PBE run on HfSnO4 (Cmmm, orthorhombic), (100)-oriented surface, film thickness 13.7 Å finished: ionization energy = 7.46 eV
PBE run on Cd3SeTe2 (P3m1, trigonal), (11-20)-oriented surface, film thickness 4.5 Å finished: ionization energy = 5.36 eV
HSE06@PBE run on wurtzite gallium arsenide, (10-10)-oriented surface, film thickness 3.5 Å finished: ionization energy = 5.66 eV; vs expt.: GaAs (F-43m): ionisation energy = 5.56 eV
PBE0@PBE run on NaInTe2 (I4/mcm, tetragonal), (101)-oriented surface, film thickness 10.8 Å finished: ionization energy = 5.74 eV